First-principles data

| crystal | space group | system | experimental value | method | remark | result |
|---|---|---|---|---|---|---|
| costibite cobalt antimony sulfide | Pmn2<sub>1</sub> | - | - | r²SCAN | - | density of states N(E) averaged over approximately E<sub>F</sub> ± 0.2 eV 0.093 states/eV per atom |
| CoNiSi<sub>4</sub>(1 1 0) surface | I4<sub>1</sub>/amd | 7.6 Å film | - | LDA | - | density of states N(E) averaged over approximately E<sub>F</sub> ± 0.2 eV 0.390 states/eV per atom |
| Ta2VC3 | C2/c | (010) surface, 9.3 Å film | - | r2SCAN+rVV10 | - | density of states N(E) averaged over approximately E<sub>F</sub> ± 0.2 eV 0.384 states/eV per atom |
| AgCuAl2 | P4mm | (110) surface, 6.0 Å film | - | r²SCAN | - | density of states N(E) averaged over approximately E<sub>F</sub> ± 0.2 eV 0.347 states/eV per atom |
| cobalt monoboride(1 0 0) surface | Pnma | 10.3 Å film | - | GGA-PBE | doubtful | density of states N(E) averaged over approximately E<sub>F</sub> ± 0.2 eV 0.607 states/eV per atom |
| hcp yttrium(10-10) surface | - | 18.7 Å film | - | GGA-PBEsol | - | density of states N(E) averaged over approximately E<sub>F</sub> ± 0.2 eV 1.902 states/eV per atom |
| calcium diazenide(1 0 0) surface | I4/mmm | 5.3 Å film | - | r2SCAN+D4 | - | density of states N(E) averaged over approximately E<sub>F</sub> ± 0.2 eV 0.603 states/eV per atom |
| CeNi<sub>2</sub>SiGe | I4mm | - | - | GGA-PBE | doubtful | density of states N(E) averaged over approximately E<sub>F</sub> ± 0.2 eV 1.365 states/eV per atom |
| magnesium oxide | - | (110) slab, about 8 Å thick, with Ni for the outermost Mg | - | GGA-PBE | - | density of states N(E) averaged over approximately E<sub>F</sub> ± 0.2 eV 0.372 states/eV per atom; spin polarisation near the Fermi level -6.07 %; largest local spin magnetic moment μ<sub>spin</sub> 0.446 Bohr magnetons |
| L10 NiFe | - | - | Fe0.5Ni0.5 (alloy, Fm-3m): ordered moment 2.54 μB (single crystal, for Fe, 300 K, disordered, neutron scattering) | LDA | - | density of states N(E) averaged over approximately E<sub>F</sub> ± 0.2 eV 0.704 states/eV per atom; average band velocity magnitude at E<sub>F</sub> 4.063 10⁵ m/s; spin polarisation near the Fermi level -31.83 %; largest local spin magnetic moment μ<sub>spin</sub> 2.524 Bohr magnetons |
| W<sub>2</sub>MoSi<sub>6</sub>(1 0 0) surface | C2/m | 17.8 Å film | - | GGA-PBE | - | density of states N(E) averaged over approximately E<sub>F</sub> ± 0.2 eV 0.255 states/eV per atom |
| InAlPSb | R3m | - | - | LDA | - | density of states N(E) averaged over approximately E<sub>F</sub> ± 0.2 eV 0.083 states/eV per atom |
| nickel trialuminide(0 1 0) surface | Pnma | 3.7 Å film | - | r²SCAN | - | density of states N(E) averaged over approximately E<sub>F</sub> ± 0.2 eV 0.789 states/eV per atom |
| Ni<sub>2</sub>Cu<sub>3</sub>(0 0 1) surface | C2/m | 7.9 Å film | - | LDA | - | density of states N(E) averaged over approximately E<sub>F</sub> ± 0.2 eV 1.157 states/eV per atom |
| BeFeNiSi(1 1 0) surface | F-43m | 7.6 Å film | - | GGA-PBE | doubtful | density of states N(E) averaged over approximately E<sub>F</sub> ± 0.2 eV 0.690 states/eV per atom |
| Ag<sub>2</sub>In<sub>5</sub>(0 0 1) surface | C2/m | 7.1 Å film | - | r²SCAN | doubtful | density of states N(E) averaged over approximately E<sub>F</sub> ± 0.2 eV 0.354 states/eV per atom |